Simulation summary

Q: What does r2SCAN+U give for Cs3RbPu2Br9 (space group C2/m)?
A: The average atomic basin volume of cesium from Bader analysis is 42.9 Å3, the average atomic basin volume of rubidium from Bader analysis is 28.4 Å3, the average atomic basin volume of plutonium from Bader analysis is 22.9 Å3 and the average atomic basin volume of bromine from Bader analysis is 44.0 Å3.

Q: What does r2SCAN meta-GGA give for Ag2AlCuS4 (space group I-4)?
A: The average atomic basin volume of silver from Bader analysis is 20.6 Å3, the average atomic basin volume of copper from Bader analysis is 13.1 Å3, the average atomic basin volume of aluminum from Bader analysis is 5.3 Å3 and the average atomic basin volume of sulfur from Bader analysis is 26.2 Å3.

Task: estimate the r2SCAN meta-GGA result for SrNi2Cu3 (space group P6/mmm).
Answer: average atomic basin volume of strontium from Bader analysis 16.8 Å3, average atomic basin volume of nickel from Bader analysis 14.0 Å3 and average atomic basin volume of copper from Bader analysis 14.7 Å3

Q: What does r2SCAN meta-GGA give for AsBa5Ge2 (space group I4/mcm)?
A: The average atomic basin volume of barium from Bader analysis is 32.9 Å3, the average atomic basin volume of germanium from Bader analysis is 40.1 Å3 and the average atomic basin volume of arsenic from Bader analysis is 49.5 Å3.

Task: estimate the r2SCAN meta-GGA result for Ca2Ni4ZnGe3 (space group P-4m2).
Answer: average atomic basin volume of calcium from Bader analysis 13.0 Å3, average atomic basin volume of nickel from Bader analysis 15.6 Å3, average atomic basin volume of zinc from Bader analysis 15.0 Å3 and average atomic basin volume of germanium from Bader analysis 19.2 Å3

Task: estimate the r2SCAN meta-GGA result for Li8Rh4O11 (space group P1).
Answer: average atomic basin volume of lithium from Bader analysis 2.9 Å3, average atomic basin volume of rhodium from Bader analysis 12.5 Å3 and average atomic basin volume of oxygen from Bader analysis 12.5 Å3

Task: estimate the r2SCAN meta-GGA result for Si (space group Cm).
Answer: average atomic basin volume of silicon from Bader analysis 21.4 Å3

Q: What does r2SCAN meta-GGA give for AgBa3In2Sr3 (space group P-62m)?
A: The average atomic basin volume of barium from Bader analysis is 36.7 Å3, the average atomic basin volume of strontium from Bader analysis is 27.9 Å3, the average atomic basin volume of silver from Bader analysis is 51.7 Å3 and the average atomic basin volume of indium from Bader analysis is 66.3 Å3.

Task: estimate the r2SCAN+U result for InU3O10 (space group P-1).
Answer: average atomic basin volume of indium from Bader analysis 11.9 Å3, average atomic basin volume of uranium from Bader analysis 15.0 Å3 and average atomic basin volume of oxygen from Bader analysis 15.7 Å3

Task: estimate the r2SCAN meta-GGA result for F9FrHg3 (space group P6/mmm).
Answer: average atomic basin volume of francium from Bader analysis 45.1 Å3, average atomic basin volume of mercury from Bader analysis 16.5 Å3 and average atomic basin volume of fluorine from Bader analysis 16.6 Å3

Task: estimate the r2SCAN meta-GGA result for Cs4F5Rb (space group I4/m).
Answer: average atomic basin volume of cesium from Bader analysis 35.8 Å3, average atomic basin volume of rubidium from Bader analysis 27.5 Å3 and average atomic basin volume of fluorine from Bader analysis 18.2 Å3

Task: estimate the r2SCAN meta-GGA result for C2CuGaTa4 (space group P-6m2).
Answer: average atomic basin volume of tantalum from Bader analysis 13.6 Å3, average atomic basin volume of copper from Bader analysis 17.0 Å3, average atomic basin volume of gallium from Bader analysis 18.5 Å3 and average atomic basin volume of carbon from Bader analysis 10.9 Å3

Task: estimate the r2SCAN meta-GGA result for Cr7V3 (space group C2/m).
Answer: average atomic basin volume of vanadium from Bader analysis 11.6 Å3 and average atomic basin volume of chromium from Bader analysis 13.4 Å3

Q: What does r2SCAN meta-GGA give for GaOSbSc4 (space group Cmcm)?
A: The average atomic basin volume of scandium from Bader analysis is 12.4 Å3, the average atomic basin volume of gallium from Bader analysis is 34.8 Å3, the average atomic basin volume of antimony from Bader analysis is 38.5 Å3 and the average atomic basin volume of oxygen from Bader analysis is 12.1 Å3.

Task: estimate the r2SCAN+rVV10 result for (NH4)2Cd3(SO4)3(OH)2·2H2O (space group Cmc2_1).
Answer: average atomic basin volume of nitrogen from Bader analysis 14.8 Å3, average atomic basin volume of hydrogen from Bader analysis 2.3 Å3, average atomic basin volume of cadmium from Bader analysis 14.5 Å3, average atomic basin volume of sulfur from Bader analysis 3.5 Å3 and average atomic basin volume of oxygen from Bader analysis 15.5 Å3

Task: estimate the r2SCAN meta-GGA result for K3O8P2Tb (space group P2_1/m).
Answer: average atomic basin volume of potassium from Bader analysis 17.9 Å3, average atomic basin volume of terbium from Bader analysis 13.7 Å3, average atomic basin volume of phosphorus from Bader analysis 2.7 Å3 and average atomic basin volume of oxygen from Bader analysis 15.2 Å3

Q: What does r2SCAN meta-GGA give for AgSe2Y (space group Cm)?
A: The average atomic basin volume of silver from Bader analysis is 21.1 Å3, the average atomic basin volume of yttrium from Bader analysis is 15.0 Å3 and the average atomic basin volume of selenium from Bader analysis is 31.0 Å3.

Task: estimate the r2SCAN meta-GGA result for Cu2MgSr2 (space group Immm).
Answer: average atomic basin volume of strontium from Bader analysis 22.4 Å3, average atomic basin volume of magnesium from Bader analysis 20.7 Å3 and average atomic basin volume of copper from Bader analysis 33.6 Å3

Task: estimate the r2SCAN+U result for MnO5S (space group Pnma).
Answer: average atomic basin volume of manganese from Bader analysis 6.7 Å3, average atomic basin volume of sulfur from Bader analysis 3.4 Å3 and average atomic basin volume of oxygen from Bader analysis 13.2 Å3

Task: estimate the r2SCAN meta-GGA result for CaCoPt2Si2 (space group Cmmm).
Answer: average atomic basin volume of calcium from Bader analysis 12.7 Å3, average atomic basin volume of cobalt from Bader analysis 13.1 Å3, average atomic basin volume of platinum from Bader analysis 22.1 Å3 and average atomic basin volume of silicon from Bader analysis 11.6 Å3

Task: estimate the r2SCAN meta-GGA result for MnSSe4Zn4 (space group Imm2).
Answer: average atomic basin volume of zinc from Bader analysis 14.4 Å3, average atomic basin volume of manganese from Bader analysis 14.7 Å3, average atomic basin volume of selenium from Bader analysis 31.1 Å3 and average atomic basin volume of sulfur from Bader analysis 28.2 Å3

Task: estimate the r2SCAN+rVV10 result for Ac3BiCs4S8 (space group R-3m).
Answer: average atomic basin volume of cesium from Bader analysis 38.4 Å3, average atomic basin volume of bismuth from Bader analysis 23.7 Å3, average atomic basin volume of actinium from Bader analysis 25.2 Å3 and average atomic basin volume of sulfur from Bader analysis 35.3 Å3

Task: estimate the r2SCAN meta-GGA result for Cu5GaP (space group P4/mmm).
Answer: average atomic basin volume of copper from Bader analysis 12.0 Å3, average atomic basin volume of gallium from Bader analysis 13.7 Å3 and average atomic basin volume of phosphorus from Bader analysis 15.3 Å3

Task: estimate the r2SCAN+rVV10 result for Cs2AgRhBr6 (space group Fm-3m).
Answer: average atomic basin volume of cesium from Bader analysis 35.6 Å3, average atomic basin volume of silver from Bader analysis 18.5 Å3, average atomic basin volume of rhodium from Bader analysis 14.9 Å3 and average atomic basin volume of bromine from Bader analysis 32.2 Å3